DFT results

According to DFT (r2SCAN), TiNb5C4 (C2/m) has a formation energy per atom of -0.66 eV atom⁻¹.

According to DFT (r2SCAN), the Na3CaTi4Si8O24 (100) surface (P2) has a surface formation energy of 1.18 J m⁻².

According to r2SCAN+U, Ba4CuTi3O12 (C2/m) (remark: the magnetic order is undecided) has a total magnetic moment per atom of 0.05 μB/atom.

According to r2SCAN+rVV10, a neutral Ag vacancy in Rb2AgVTe4 (Fddd) (Ag-rich) has an energy of formation of 1.04 eV.

At the DFT (r2SCAN) level, the (21-1) surface of Hf2TiO6 (P21/c) shows an IP of 7.29 eV.

At the DFT (r2SCAN) level, Ba2Sr4La3W6N18 (Immm) shows a modulus of rigidity (G) of 77 GPa and a Young's modulus of 197 GPa.

According to hybrid DFT (HSE06), TlSbO3 (Fd-3m) has a calculated lowest direct bandgap of 1.38 eV and a calculated Eg^SOC of 0.66 eV.

According to DFT (r2SCAN), CsGaH2 (Cmcm) has a V/N of 22.4 Å³/atom.

At the DFT (r2SCAN) level, HoWO4Cl (P4/nmm) shows a modulus of rigidity (G) of 15 GPa and a Young's modulus of 41 GPa.

At the DFT (r2SCAN) level, Cu9Pb2Sn8 (P-3m1) shows a modulus of rigidity (G) of 28 GPa and a Young's modulus of 75 GPa.

At the r2SCAN+rVV10 level, LiScS2 (R-3m) shows a ρ of 2.72 g/cm³, an energy above the convex hull of competing phases of -90 meV/atom and a cohesive energy of 5.04 eV atom⁻¹.

At the DFT (r2SCAN) level, the TiGeF6 (001) surface (P-1) shows a surface formation energy of 0.05 J m⁻².

According to DFT (r2SCAN), Mn9Pd10Ge8 (R3m) has a total magnetic moment per atom of 1.28 μB/atom.

According to hybrid DFT (HSE06), PbGe6O14 (C2/m) has a calculated Eg of 2.72 eV.

At the DFT (r2SCAN) level, Co2MnGe (Cmcm) shows a ρ of 8.78 g/cm³, an energy above the convex hull of competing phases of 53 meV/atom, a cohesive energy of 4.34 eV atom⁻¹ and a density of states at the Fermi level of 0.36 per eV per atom.

At the DFT (r2SCAN) level, a neutral Pd vacancy in Pd5Pb3 (Pmmn) (Pd-rich) shows an energy of formation of 0.26 eV.